DFT results

We ran r2SCAN+rVV10 on Cs4CrReP4 in C2/m, monoclinic and found that its density is 4.59 g/cm³, its cohesive energy is 3.41 eV/atom and its states at Fermi level is 0.472 per eV per atom.
We ran DFT-r2SCAN on NaFeAlH6 in F-43m, cubic and found that its density is 2.46 g/cm³ and its cohesive energy is 2.59 eV/atom.
When BaRu2O7 in C2, monoclinic is calculated with r2SCAN+rVV10, the density is 4.86 g/cm³, the energy above competing phases is 187 meV/atom and the cohesive energy is 4.90 eV/atom.
When Ni2B in I4/mcm, tetragonal is calculated with DFT-r2SCAN, the density is 8.32 g/cm³, the energy above competing phases is -20 meV/atom, the cohesive energy is 5.45 eV/atom and the states at Fermi level is 0.57 per eV per atom. When it is measured, the density is 7.9 g/cm³ (CuAl2 type).
When Sc2VTe4 in Cm, monoclinic is calculated with r2SCAN+rVV10, the density is 5.63 g/cm³, the energy above competing phases is 11 meV/atom and the cohesive energy is 4.54 eV/atom.
When KAg2BaTe4 in I4mm, tetragonal is calculated with r2SCAN+rVV10, the density is 6.11 g/cm³, the energy above competing phases is -20 meV/atom, the cohesive energy is 3.30 eV/atom and the states at Fermi level is 0.24 per eV per atom.
We ran DFT-r2SCAN on YMn6Ga2Al4 in Amm2 and found that its density is 5.39 g/cm³, its cohesive energy is 3.63 eV/atom and its states at Fermi level is 0.34 per eV per atom.
When Au4SeS in P4mm is calculated with r2SCAN+D4, the density is 10.45 g/cm³ and the energy above competing phases is 102 meV/atom.
We ran r2SCAN+U on AgCr(SO4)2 in C2/m, monoclinic and found that its density is 3.91 g/cm³.
We ran DFT-r2SCAN on Th3NbSn2Ge3 in P63/mcm and found that its density is 9.41 g/cm³, its energy above competing phases is 44 meV/atom, its cohesive energy is 5.38 eV/atom and its states at Fermi level is 0.28 per eV per atom.
When ZrRh in Pnma, orthorhombic is calculated with DFT-r2SCAN, the density is 8.91 g/cm³, the cohesive energy is 6.44 eV/atom and the states at Fermi level is 0.41 per eV per atom.
We ran DFT-r2SCAN on TaV2 in P63/mmc and found that its density is 10.50 g/cm³, its cohesive energy is 5.90 eV/atom and its states at Fermi level is 0.752 per eV per atom.